{"formula": "trigonal MoTa3Co8", "sg": "P3m1", "xc": "EAM (force field)", "elastic constant C44 [GPa]": 49.44}
{"formula": "TiSSe", "sg": "P3m1", "case": "on the lattice of HfSSe", "xc": "PBE+D3(BJ)", "elastic constant C44 [GPa]": 8.83}